First-principles data

r2SCAN gives a (100) film of PdSi (about 11 Å thick, with Ge for the outermost Si) a work function φ of 4.80 eV.
LDA gives the (010) surface of Ti6C5N (C2/m) (9.0 Å film) a work function φ of 4.33 eV.
PBEsol predicts that the MoN2Ti (10-10) surface (P-3m1) (film thickness 7.4 Å) has a work function φ of 4.31 eV.
LDA predicts that the (001) surface of B20 RuGe (P213) (9.6 Å film) has a work function φ of 4.87 eV.
r2SCAN+rVV10 gives the (010) surface of Co4HfZrSi4 (C2/m) (7.4 Å film) a work function φ of 4.63 eV.
PBE+D3(BJ) gives a nanosheet of Se4SnZr (P2/m) (2L) a work function φ of 5.83 eV.
PBEsol predicts that the CoNiSi2 (010) surface (Pmc21) (film thickness 17.2 Å) has a work function φ of 4.26 eV.
PBE gives the GeNi2Si (010) surface (P21/m) (film thickness 5.1 Å) a work function φ of 4.52 eV.
rev-vdW-DF2 gives a sheet of B2CTe (P3m1) (3 layers) (remark: doubtful) a work function φ of 3.24 eV.
LDA predicts that the (10-10) surface of NiZnSn2 (P-3m1) (3.7 Å film) has a work function φ of 4.47 eV.
r2SCAN+rVV10 predicts that the CrFe2NiTi4 (11-20) surface (R3m) (film thickness 10.6 Å) (remark: doubtful) has a work function φ of 4.59 eV.
PBE predicts that the SiTi (100) surface (Cmmm) (film thickness 9.1 Å) has a work function φ of 3.89 eV.